According to DFT-PBEsol, a P-for-S substitution (P_S) (site 1 of 3) in Mo2S3Se in P3m1 (site fraction 1/12) (remark: doubtful: it includes the strain energy of another functional's geometry) has a substitutional energy of 1.69 eV. According to DFT-PBE, a (100)-oriented surface of nickel monosilicide (NiSi) in Pmmn (8.9 Å thick layer) has a density of electronic states g(E) within roughly 0.2 eV on either side of the Fermi level of 0.378 states/eV per atom.